formula  space group  case  functional  result
Rb2InBiI6  No. 146  under an applied pressure of 1 GPa  HSE  theoretical minimum direct energy gap 1.278 eV
LaAgMgGa4  P4/mmm  -  GGA-PBEsol  lowest optical phonon frequency at Γ (imaginary shown as negative) 57.87 cm^-1